Calculated properties

[r2SCAN meta-GGA] triclinic Ge2O3F2 (No. 2), at 600 K: frequency below which heat is carried (50%) = 93 cm-1, frequency below which heat is carried (90%) = 281 cm-1
[r2SCAN+U] CoGa2TiO6 (R3), at 300 K: lattice thermal conductivity = 7.2 W/(m K), isotopically pure lattice thermal conductivity = 7.2 W/(m K), lattice thermal conductivity in 100 nm grains = 4.7 W/(m K), lattice thermal diffusivity = 2.3 mm²/s, isochoric heat capacity = 3.13 MJ/(m³ K), heat capacity weighted anharmonic linewidth percent of frequency = 2.7